Q: What does HSE06 with r2SCAN's spin-orbit shift give for 1L-SnS2/1L-PtO2?
A: The theoretical lower sheet's gap is 3.43 eV and the theoretical upper sheet's gap is 2.46 eV.

Q: What does HSE06 with r2SCAN's spin-orbit shift give for 1L-AlOCl/1L-Bi2Se3?
A: The theoretical lower sheet's gap is 0.915 eV and the theoretical upper sheet's gap is 7.51 eV.

Task: estimate the HSE06 with r2SCAN's spin-orbit shift result for 1L-Ca(OH)2/1L-PdSe2.
Answer: theoretical lower sheet's gap 2.25 eV and theoretical upper sheet's gap 5.13 eV

Q: What does HSE06 with r2SCAN's spin-orbit shift give for CaI2 on GeI2?
A: The theoretical lower sheet's gap is 2.66 eV and the theoretical upper sheet's gap is 4.65 eV.

Task: estimate the HSE06 with r2SCAN's spin-orbit shift result for 1L-YOI/1L-MoSi2N4.
Answer: theoretical lower sheet's gap 2.40 eV and theoretical upper sheet's gap 4.44 eV

Q: What does HSE06 with r2SCAN's spin-orbit shift give for 1L-CaFI/1L-BiITe?
A: The theoretical lower sheet's gap is 1.17 eV and the theoretical upper sheet's gap is 5.25 eV.

Q: What does HSE06 with r2SCAN's spin-orbit shift give for 1L-MoSSe/1L-MoTeSe?
A: The theoretical lower sheet's gap is 1.59 eV and the theoretical upper sheet's gap is 1.94 eV.

Q: What does HSE06 with r2SCAN's spin-orbit shift give for 1L-PtS2/1L-PtSeS?
A: The theoretical lower sheet's gap is 2.11 eV and the theoretical upper sheet's gap is 2.62 eV.

Q: What does HSE06 with r2SCAN's spin-orbit shift give for 1L-CaFI/1L-BiClTe?
A: The theoretical lower sheet's gap is 1.54 eV and the theoretical upper sheet's gap is 5.25 eV.

Task: estimate the HSE06 with r2SCAN's spin-orbit shift result for 1L-Cu2WS4/1L-WSTe.
Answer: theoretical lower sheet's gap 1.65 eV and theoretical upper sheet's gap 2.48 eV

Task: estimate the HSE06 with r2SCAN's spin-orbit shift result for 1L-MoxW1−xS2 (x = 0.25)/1L-HfSSe.
Answer: theoretical lower sheet's gap 1.41 eV and theoretical upper sheet's gap 2.05 eV

Q: What does HSE06 with r2SCAN's spin-orbit shift give for WTe2 on PtTeSe?
A: The theoretical lower sheet's gap is 1.13 eV and the theoretical upper sheet's gap is 1.14 eV.

Task: estimate the HSE06 with r2SCAN's spin-orbit shift result for 1L-PtTe2/1L-ZrSeS (remark: unreliable, as it has next to no gap).
Answer: theoretical lower sheet's gap 1.38 eV and theoretical upper sheet's gap 0.646 eV

Q: What does HSE06 with r2SCAN's spin-orbit shift give for 1L-ZrS3/1L-ZrS2?
A: The theoretical lower sheet's gap is 1.98 eV and the theoretical upper sheet's gap is 2.01 eV.

Q: What does HSE06 with r2SCAN's spin-orbit shift give for 1L-PtSe2/1L-phosphorene?
A: The theoretical lower sheet's gap is 1.55 eV and the theoretical upper sheet's gap is 1.74 eV.

Q: What does HSE06 with r2SCAN's spin-orbit shift give for 1L-PbO/1L-WS2?
A: The theoretical lower sheet's gap is 2.04 eV and the theoretical upper sheet's gap is 3.56 eV.

Task: estimate the HSE06 with r2SCAN's spin-orbit shift result for MoS2 on WSeTe.
Answer: theoretical lower sheet's gap 1.49 eV and theoretical upper sheet's gap 2.07 eV

Q: What does HSE06 with r2SCAN's spin-orbit shift give for 1L-PbI2/1L-GeSe?
A: The theoretical lower sheet's gap is 1.82 eV and the theoretical upper sheet's gap is 2.54 eV.

Q: What does HSE06 with r2SCAN's spin-orbit shift give for 1L-MgBr2/1L-SnS2?
A: The theoretical lower sheet's gap is 2.46 eV and the theoretical upper sheet's gap is 5.90 eV.

Q: What does HSE06 with r2SCAN's spin-orbit shift give for 1L-MoxW1−xS2 (x = 0.25)/1L-WTe2?
A: The theoretical lower sheet's gap is 1.14 eV and the theoretical upper sheet's gap is 2.05 eV.

Task: estimate the HSE06 with r2SCAN's spin-orbit shift result for 1L-MoO3/1L-Bi2Se3 (remark: unreliable, as it has next to no gap).
Answer: theoretical lower sheet's gap 0.915 eV and theoretical upper sheet's gap 3.04 eV

Task: estimate the HSE06 with r2SCAN's spin-orbit shift result for 1L-GaGeTe/1L-InSe.
Answer: theoretical lower sheet's gap 2.39 eV and theoretical upper sheet's gap 1.58 eV

Task: estimate the HSE06 with r2SCAN's spin-orbit shift result for MoS2 on WSi2N4.
Answer: theoretical lower sheet's gap 2.73 eV and theoretical upper sheet's gap 2.07 eV

Q: What does HSE06 with r2SCAN's spin-orbit shift give for 1L-GeI2/1L-WSe2?
A: The theoretical lower sheet's gap is 1.72 eV and the theoretical upper sheet's gap is 2.66 eV.

Q: What does HSE06 with r2SCAN's spin-orbit shift give for 1L-phosphorene/1L-ZrSeS?
A: The theoretical lower sheet's gap is 1.38 eV and the theoretical upper sheet's gap is 1.55 eV.

Q: What does HSE06 with r2SCAN's spin-orbit shift give for GeS on ZrS3?
A: The theoretical lower sheet's gap is 2.01 eV and the theoretical upper sheet's gap is 2.38 eV.

Task: estimate the HSE06 with r2SCAN's spin-orbit shift result for 1L-MoO3/1L-SnS2.
Answer: theoretical lower sheet's gap 2.46 eV and theoretical upper sheet's gap 3.04 eV

Task: estimate the HSE06 with r2SCAN's spin-orbit shift result for 1L-LaOI/1L-In2Se3-tet.
Answer: theoretical lower sheet's gap 1.50 eV and theoretical upper sheet's gap 4.50 eV

Task: estimate the HSE06 with r2SCAN's spin-orbit shift result for 1L-MoSe2/1L-WSeS.
Answer: theoretical lower sheet's gap 1.90 eV and theoretical upper sheet's gap 1.79 eV

Q: What does HSE06 with r2SCAN's spin-orbit shift give for WSi2N4 on CdPSe3?
A: The theoretical lower sheet's gap is 2.37 eV and the theoretical upper sheet's gap is 2.73 eV.

Task: estimate the HSE06 with r2SCAN's spin-orbit shift result for 1L-BN/1L-MoS2.
Answer: theoretical lower sheet's gap 2.07 eV and theoretical upper sheet's gap 5.65 eV

Q: What does HSE06 with r2SCAN's spin-orbit shift give for GeH on BiBrTe?
A: The theoretical lower sheet's gap is 1.41 eV and the theoretical upper sheet's gap is 1.95 eV.